Calculated properties

[ωB97M-V//ωB97X-D3(BJ)] gaseous MoO(OH)⁻, anion of: hydroxooxomolybdenum: 2S+1 (ground state) = 3
[HSE06 on r2SCAN geometries] amorphous 1:3:6 indium-gallium-zinc oxide, O atom (neighbours Ga at 1.79 Å (which has 4 O), Zn at 1.93 Å (4 O), Zn at 1.99 Å (4 O); 3.57 Å from the defect) at an O vacancy holding one H (charge +1; as H on metal; the missing O was bonded to 1 In, 2 Ga and 1 Zn; nearest metals Ga at 1.8 Å, Zn at 1.9 Å, In at 2.6 Å, Ga at 2.9 Å and Ga at 3.3 Å) (remark: such values missed their lab check; a learned potential made the glass; includes a lasting rearrangement of the glass): ¹⁷O quadrupole coupling constant (C_Q) = 5.38 MHz, electric field gradient asymmetry parameter = 0.65
[r²SCAN] amorphous InGaZnO4 generated with a cooling rate of 270 K/ps, O atom (bonded to 1 In, 1 Ga and 1 Zn; 2.89 Å from the defect) at an O vacancy holding two H (charge 0; as two H on metals; the missing O was bonded to 1 In, 1 Ga and 2 Zn; nearest metals Ga at 1.8 Å, Zn at 2.0 Å, In at 2.2 Å, Zn at 2.3 Å and In at 3.6 Å) (remark: not checked against measurements; a learned potential made the glass; with the core hole its sign may differ): initial-state O 1s core-level shift (CLS) from the mean O binding energy in the defect-free film = 0.35 eV, initial-state O 1s core-level shift (CLS) from the same atom's binding energy in the pristine structure = -0.01 eV
[r²SCAN] substitutional hydrogen on an oxygen site, H_O, in amorphous indium gallium zinc oxide (In:Ga:Zn = 4:1:1), In–H–In bridge in charge state 0, bonds of 1.91 and 2.05 Å, min. H···O separation 2.70 Å (remark: a learned potential made the glass): Bader atomic charge of H = -0.48 e
[GGA-PBEsol] a single Rh adatom on bare α-Al2O3(0001) (remark: the same calculation in r2SCAN+rVV10 missed its lab check on barriers): lowest hopping diffusion barrier = 0.449 eV
[B3LYP-D4/C-PCM with no outer waters] [Au(C2H5NO2)(OH)(H2O)2]²⁺ in aqueous solution, square planar, singlet, ligand bound by 1 amine N, protonated at carboxyl O; ligand, in any protonation state: glycinate: Au–N(amine) distance = 2.029 Å, d(Au–OH) = 1.943 Å, shortest Au–O(aqua) bond length = 2.064 Å, maximum Au–O distance to coordinated water = 2.082 Å
[r²SCAN] amorphous 2:2:1 indium-gallium-zinc oxide, In atom (bonded to 6 O at 2.08 to 2.36 Å), no defects, quench #3 (remark: such values missed their lab check, which had only other elements; a learned potential made the glass): ¹¹⁵In quadrupole coupling C_Q (eQV_zz/h) = 164 MHz, electric field gradient asymmetry parameter = 0.38
[transition-state theory on r2SCAN+rVV10] Si3N4 in the amorphous state, one He atom, at the bottleneck of one simulation cell, within a ring of 4 Si and 4 N, centered 1.75 Å from the nearest atom of the unperturbed glass, shortest contact He···N 1.98 Å (remark: not checked against measurements; a learned potential made the glass; uncertain by an order of magnitude or more; a real film may be far more permeable): log10(P in mol/m/s/Pa) for the given cell, dilute-gas regime, 25 °C = -51.2, log10(P in mol/m/s/Pa) for the given cell, dilute-gas regime, 200 °C = -37.1, log10(P in mol/m/s/Pa) for the given cell, dilute-gas regime, 400 °C = -30.0, log10(P in mol/m/s/Pa) for the given cell, dilute-gas regime, 900 °C = -22.8
[PBE0-D3(BJ)/SMD//B3LYP-D4] reaction of HF with GeH(SiH3)3 in water to give GeHF(SiH3)2 and SiH4, undissociated solutes at 1 mol L⁻¹ in pure water, no explicit solvent molecules (remark: checked against only a few measurements; the continuum hydrates HF too weakly): reaction free energy at 25 °C = -7.2 kJ mol⁻¹
[r²SCAN] cuprite cuprous oxide, defect pair of an O vacancy and a Cl-for-O substitution, charge +1, atom: O with 4 Cu at 1.83 to 1.85 Å, 3.6 Å from the defect: O Bader charge q (ground state) = -1.10 e, change in O Bader charge relative to the perfect crystal = 0.00 e
[HSE] N dangling bond (backed by two Si) with added H near the interface of SiO2 on Si3N4, z = 6.6 Å into amorphous Si3N4, with z = 0 at interface 2 (remark: one site in one model; one charge is only metastable; the glass itself may hold the carrier; a lower structure may be missing; this method missed its lab check): (+2/+1) charge transition level above the VBM of amorphous Si3N4 = -0.03 eV
[CCSD(T)//ωB97X-D3(BJ)] gas-phase dissociative electron attachment e⁻ + Se(NH2)(OiPr) → Se(NH2)⁻ + OiPr (remark: not checked against measurements): thermodynamic threshold energy at 0 K = 1.00 eV